Calculated properties

Within r2SCAN+rVV10, Rb2PtCl2F4 in I4/mmm is found to have an energy of formation of -2.10 eV per atom. Within DFT (r2SCAN), Mg(SCN)2 in P21/c is found to have an energy of formation of -0.25 eV per atom. Within DFT (r2SCAN), Ru2Os8B13H in R3m is found to have an energy of formation of -0.24 eV per atom. Within DFT (r2SCAN), Ag2TaNbO6 in R3 is found to have an energy of formation of -2.15 eV per atom. Within r2SCAN+rVV10, RbSn2BrF4 in Fmm2 is found to have an energy of formation of -2.25 eV per atom. Within DFT (r2SCAN), ThSn in Fm-3m is found to have an energy of formation of -0.63 eV per atom. Sn2Sb2Se5 in C2/m was studied in r2SCAN+rVV10, where its energy of formation equals -0.32 eV per atom. As measured, Sn2Sb2Se5 (phase not stated) has a formation enthalpy of -338.6 kJ/mol (298 K, EMF). Within r2SCAN+rVV10, LiCaGe2 in Pnma is found to have an energy of formation of -0.59 eV per atom. Within DFT (r2SCAN), Ba2SrIn3 in P-3m1 is found to have an energy of formation of -0.52 eV per atom. Within r2SCAN+rVV10, AgHg2TaF6 in P-31m is found to have an energy of formation of -2.41 eV per atom. Within DFT (r2SCAN), RbAg2PO4 in I-42m is found to have an energy of formation of -1.62 eV per atom. Within DFT (r2SCAN), NaHfOsH6 in F-43m is found to have an energy of formation of -0.27 eV per atom.